{"formula": "amorphous HfO₂ sandwiched between TaN(001) electrodes", "case": "model's only Hf atom bonded to five O in the amorphous HfO2 in a stack", "xc": "PBEsol on r²SCAN geometries", "remark": "atoms' shifts narrowly missed their lab check; one small model of the interface; the shift's zero is unsure by a few tenths of an eV; the frozen core made Hf's shifts 21% too large in test molecules", "initial-state Hf 4f binding-energy shift (relative to the mean line 3 to 5.5 Å from the metal in the amorphous HfO2) [eV]": -0.40}